| Compound | Symmetry | System | Method | r_min(Zr–P), charge state q = +1 [Å] | Zr off-site displacement, q = +1 [Å] |
|---|---|---|---|---|---|
| cubic ordered Ga0.25Al0.75P | P-43m | Zr_{Ga}, ordered phase of the alloy | HSE06 | 2.51 | 0.02 |